crystal; space group; system; method; formation energy E_f [eV]
Ti5CN4; R-3m, #166; neutral V_N center (site 2 of 2), 40-atom cell, from the pure elements; GGA-PBE; 2.47